Calculated properties

We ran LDA on Pb substituting for Sn (site 1 of 2) in HfZrSn2Se8 (P3m1) (1 in 6) (remark: doubtful: it includes the strain energy of another functional's geometry) and found that its ΔE_sub is 1.04 eV. When a Mn atom occupying a Ge lattice site (MnGe) in alpha-GeSe (Pnma, No. 62) (1 out of 16) is calculated with r2SCAN (remark: doubtful: it includes the strain energy of another functional's geometry), the ΔE_sub is -0.71 eV. We ran PBEsol on a Co atom occupying a Pt lattice site (CoPt) (site 5 of 6) in Pd4Pt6Si5 (C2, No. 5) (1 out of 12) and found that its ΔE_sub is 0.60 eV. We ran r²SCAN+SOC on Na replacing Sc in CrB-type scandium monosilicide (1 in 14) (remark: doubtful: it includes the strain energy of another functional's geometry) and found that its ΔE_sub is 2.40 eV.